Calculated properties

[a collision-limit estimate on ωB97M-V//PBE0-D3(BJ)] gas-phase reaction Nb(O)Et3 → Nb(O)Et2 + Et (remark: not checked against measurements): log10 of an upper bound on the high-pressure rate constant in s⁻¹ (200 °C) = -9.8, log10 of an upper bound on the high-pressure rate constant in s⁻¹ (300 °C) = -4.8, log10 of an upper bound on the high-pressure rate constant in s⁻¹ (400 °C) = -1.3